ωB97M-V//ωB97X-D3(BJ) predicts that gaseous TeO2(OH) (name: hydroxodioxotellurium) has a O 2p share of the extra electron's orbital in the relaxed anion of 78 %, a Te 5p share of the extra electron's orbital in the relaxed anion of 8 %, a Te 5s share of the extra electron's orbital in the relaxed anion of 8 %, a share of the extra electron's orbital in the relaxed anion that lies outside the free atoms' occupied shells of 5 % and a root-mean-square radius of the extra electron's orbital in the relaxed anion of 1.8 Å. ωB97M-V//ωB97X-D3(BJ) gives gaseous SeOF3 (name: trifluorooxoselenium) a O 2p share of the extra electron's orbital in the relaxed anion of 37 %, a F 2p share of the extra electron's orbital in the relaxed anion of 37 %, a Se 4s share of the extra electron's orbital in the relaxed anion of 12 %, a Se 4p share of the extra electron's orbital in the relaxed anion of 10 % and a root-mean-square radius of the extra electron's orbital in the relaxed anion of 1.8 Å.